We ran r²SCAN on a Ga atom (bonded to 4 O at 1.76 to 2.08 Å) in amorphous InGaZnO4 of low density (5.24 g/cm³) (defect-free, quenched sample 3) (remark: such values missed their lab check; a learned potential made the glass) and found that its quadrupole coupling C_Q of ⁷¹Ga is 37.2 MHz and its field-gradient asymmetry η is 0.67.